Simulation summary

- amorphous In-Ga oxide (In:Ga = 1:2), O atom (bonded to 3 Ga at 1.88 to 1.92 Å), defect-free, quenched sample 4: r2SCAN (remark: such values missed their lab check; a learned potential made the glass) ¹⁷O QCC (C_Q) 5.02 MHz, η (EFG) 0.34
- amorphous In-Ga-Zn oxide (In:Ga:Zn = 1:1:4), O atom (bonded to 1 In, 1 Ga and 2 Zn at 1.87 to 2.28 Å), defect-free, quenched sample 6: r2SCAN (remark: such values missed their lab check; a learned potential made the glass) ¹⁷O QCC (C_Q) 1.54 MHz, η (EFG) 0.62